Computed values

Formula	Symmetry	Case	Theory	Result
gamma TiAl	-	-	PBEsol+SOC	average DOS within approximately ±0.2 eV of the Fermi level 0.937 states/eV per atom; mean carrier speed at the Fermi energy 3.583 10⁵ m/s
CuSn4	Ccce, no. 68	-	PBE+rVV10L	theoretical Eg 0.0 eV
Pb2ZrHfO6	R3m, no. 160	-	DFT (PBE)	atomic volume 15 Å3/atom
WV2S6	-	nanosheet, lattice parameters set to WMo2S6 values	revPBE	average DOS within approximately ±0.2 eV of the Fermi level 0.482 states/eV per atom; near-EF spin polarization 18.24 %; maximum atom-resolved spin moment 0.227 μ_B